[r²SCAN] La-substituted polar orthorhombic Hf0.5Zr0.5O2 with La on 6.25% of cation sites and 1.56% of the O sites vacant to compensate it, (111) film at 0% biaxial strain, one quasi-random Hf15Zr15La2O63 cell (remark: not checked against measurements): mean static dielectric constant at fixed strain = 24.7, static relative permittivity ε_r along the film normal at constant strain = 24.9, average high-frequency dielectric constant ε_∞ = 4.83, static dielectric constant for E ∥ a (long axis), clamped cell = 21.7, ε_22(0), electronic plus ionic, at fixed strain = 26.0, ε_c at fixed strain (static, polar axis) = 26.5
[PBEsol] ZrO2 in the tetragonal P42/nmc structure with Sr replacing 3.12% of the cations, charge-balanced by vacancies on 1.56% of the O sites, clamped to the polar phase's (001) plane at 0% biaxial strain, in its own lowest orientation, one quasi-random Zr31SrO63 cell (remark: the same calculation in r2SCAN+rVV10 missed its lab check; the tetragonal cell is distorted, and is tetragonal only on average; functionals disagree widely): mean static dielectric constant at fixed strain = 35.7, static ε_zz at fixed strain, z along the film normal and the fourfold axis normal to z = 43.7, minimum principal value of the static relative permittivity tensor at fixed strain = 21.2, intermediate principal clamped static permittivity ε^S = 41.5, largest principal low-frequency dielectric constant, clamped (fixed strain) = 44.6
[PBEsol] anatase-phase TiO2 with 4 Al substituted for Ti and 2 O atoms removed in a cell of 16 formula units, lowest arrangement found, stress-free, space group P-1, the ideal anatase cell's axes a ≤ b, single domain at 0 K and fixed strain (remark: the same calculation in r2SCAN+rVV10 missed its lab check; a lower form of the anatase cell exists): orientationally averaged static dielectric constant = 20.5, total (electronic + ionic) dielectric constant along a = 18.9, b-axis static k value = 24.8, static dielectric tensor component ε_cc = 17.9
[HSE06] monoclinic (P21/c) HfO2 where Gd and Ti occupy 12.5% and 6.25% of the cation sites and compensating vacancies occupy 3.12% of the O sites, stress-free, one quasi-random Hf26Gd4Ti2O62 cell: mean static dielectric constant at fixed strain = 18.8, minimum principal value of the static relative permittivity tensor at fixed strain = 15.2, intermediate principal clamped static permittivity ε^S = 19.2, largest principal low-frequency dielectric constant, clamped (fixed strain) = 21.9
[LDA] monoclinic (P21/c) ZrO2 with Al on 6.25% of the cation sites, compensating vacancies on 1.56% of the O sites and uncompensated vacancies on 3.12% of the O sites, stress-free, one quasi-random Zr30Al2O61 cell (remark: not checked against measurements; the gap is narrow, which makes responses unsure): mean static dielectric constant at fixed strain = 19.6, average high-frequency dielectric constant ε_∞ = 6.16, minimum principal value of the static relative permittivity tensor at fixed strain = 15.8, intermediate principal clamped static permittivity ε^S = 20.4, largest principal low-frequency dielectric constant, clamped (fixed strain) = 22.7
[LDA] Te-doped m-Hf0.5Zr0.5O2 (P21/c), 3.12 cat% Te, stress-free, one quasi-random Zr16Hf15TeO64 cell: mean static dielectric constant at fixed strain = 19.2, minimum principal value of the static relative permittivity tensor at fixed strain = 15.9, intermediate principal clamped static permittivity ε^S = 20.1, largest principal low-frequency dielectric constant, clamped (fixed strain) = 21.6
[LDA] polar orthorhombic (Pca21) HfO2 with La on 3.12% of the cation sites, Al on 3.12% of the cation sites and compensating vacancies on 1.56% of the O sites, stress-free, one quasi-random Hf30LaAlO63 cell: mean static dielectric constant at fixed strain = 21.5, static dielectric constant for E ∥ a (long axis), clamped cell = 19.7, ε_22(0), electronic plus ionic, at fixed strain = 22.6, ε_c at fixed strain (static, polar axis) = 22.1
[PBEsol] Hf0.5Zr0.5O2 with the monoclinic P21/c structure, Mg acceptors on 3.12% of the cation sublattice, O-site vacancies (1.56%) providing charge compensation, clamped to the polar phase's (001) plane at 0% biaxial strain, in its own lowest orientation, one quasi-random Zr16Hf15MgO63 cell (remark: not checked against measurements): mean static dielectric constant at fixed strain = 19.1, clamped static out-of-plane κ for the long axis along the film normal and the 2-fold axis in the film plane = 16.1, average high-frequency dielectric constant ε_∞ = 5.08, minimum principal value of the static relative permittivity tensor at fixed strain = 15.8, intermediate principal clamped static permittivity ε^S = 20.5, largest principal low-frequency dielectric constant, clamped (fixed strain) = 21.1
[LDA] Hf0.5Zr0.5O2 in the tetragonal P42/nmc structure with Pb replacing 6.25% of the cations, charge-balanced by vacancies on 3.12% of the O sites, stress-free, one quasi-random Hf15Zr15Pb2O62 cell (remark: the same calculation in r2SCAN+rVV10 missed its lab check; the tetragonal cell is distorted, and is tetragonal only on average): mean static dielectric constant at fixed strain = 29.3, minimum principal value of the static relative permittivity tensor at fixed strain = 25.7, intermediate principal clamped static permittivity ε^S = 27.8, largest principal low-frequency dielectric constant, clamped (fixed strain) = 34.4
[r2SCAN+rVV10] tetragonal (P42/nmc) ZrO2 with Fe on 12.5% of the cation sites and compensating vacancies on 3.12% of the O sites, stress-free, one quasi-random Zr28Fe4O62 cell (remark: this method missed its lab check; the tetragonal cell is distorted, and is tetragonal only on average): mean static dielectric constant at fixed strain = 28.8, minimum principal value of the static relative permittivity tensor at fixed strain = 24.2, intermediate principal clamped static permittivity ε^S = 29.7, largest principal low-frequency dielectric constant, clamped (fixed strain) = 32.7
[LDA] titanium-doped tetragonal-phase Hf0.5Zr0.5O2 (P42/nmc), doping level 6.25% of cation sites, clamped to the polar phase's (111) plane at +2% biaxial strain, in its own lowest orientation, one quasi-random Hf15Zr15Ti2O64 cell (remark: the same calculation in r2SCAN+rVV10 missed its lab check; the tetragonal cell is distorted, and is tetragonal only on average): mean static dielectric constant at fixed strain = 36.8, static permittivity normal to the film at fixed strain, with its fourfold axis at about 55° to the film's normal = 28.5, minimum principal value of the static relative permittivity tensor at fixed strain = 20.0, intermediate principal clamped static permittivity ε^S = 34.0, largest principal low-frequency dielectric constant, clamped (fixed strain) = 56.3
[LDA] HfO2 with the monoclinic P21/c structure, Sc acceptors on 6.25% of the cation sublattice, O-site vacancies (1.56%) providing charge compensation, stress-free, one quasi-random Hf30Sc2O63 cell: mean static dielectric constant at fixed strain = 17.2, minimum principal value of the static relative permittivity tensor at fixed strain = 14.3, intermediate principal clamped static permittivity ε^S = 17.9, largest principal low-frequency dielectric constant, clamped (fixed strain) = 19.5
[r2SCAN+rVV10 with PBEsol's Born charges and ε∞] CaHfO3 (perovskite), (001) film at 0% biaxial strain, space group Pnma, pseudocubic axes a ≤ b, single domain at 0 K and fixed strain (remark: not checked against measurements; functionals give different space groups): orientationally averaged static dielectric constant = 27.4, static k value in the film thickness direction = 23.5, total (electronic + ionic) dielectric constant along a = 23.2, b-axis static k value = 35.4, static dielectric tensor component ε_cc = 23.5
[r2SCAN+rVV10 with PBEsol's Born charges and ε∞] rutile TiO2, (101) film at +1% biaxial strain, space group P1, the ideal rutile cell's axes, single domain at 0 K and fixed strain (remark: this method missed its lab check; its symmetry isn't settled; undoped rutile TiO2 comes out much too soft): orientationally averaged static dielectric constant = 348, static k value in the film thickness direction = 349, total (electronic + ionic) dielectric constant along a = 259, b-axis static k value = 265, static dielectric tensor component ε_cc = 520
[r²SCAN] ZrO2 in the tetragonal P42/nmc structure with Be replacing 3.12% of the cations, charge-balanced by vacancies on 1.56% of the O sites, clamped to the polar phase's (001) plane at -2% biaxial strain, in its own lowest orientation, one quasi-random Zr31BeO63 cell (remark: the same calculation in r2SCAN+rVV10 missed its lab check): mean static dielectric constant at fixed strain = 40.2, static ε_zz at fixed strain, z along the film normal and the fourfold axis normal to z = 53.5, minimum principal value of the static relative permittivity tensor at fixed strain = 19.4, intermediate principal clamped static permittivity ε^S = 44.0, largest principal low-frequency dielectric constant, clamped (fixed strain) = 57.1
[LDA] monoclinic (P21/c) Hf0.75Zr0.25O2 with uncompensated vacancies on 4.69% of the O sites, stress-free, one quasi-random Hf24Zr8O61 cell (remark: not checked against measurements): mean static dielectric constant at fixed strain = 18.6, average high-frequency dielectric constant ε_∞ = 5.91, minimum principal value of the static relative permittivity tensor at fixed strain = 15.0, intermediate principal clamped static permittivity ε^S = 19.3, largest principal low-frequency dielectric constant, clamped (fixed strain) = 21.3